We ran HSE06 hybrid DFT on SrPdNiGa5(010) [Imm2] (17.8 Å slab) and found that its theoretical band gap is 0.00 eV. We ran optB86b-vdW on AgAuCu2In8 [I4/mmm] (remark: doubtful: it includes the strain energy of another functional's geometry) and found that its formation energy from the elements is -0.04 eV/atom.